At the r2SCAN+U level, CoF₉Mg₂Tl₃ (P3̄m1, no. 164) shows a volume of 13.8 Å³/atom.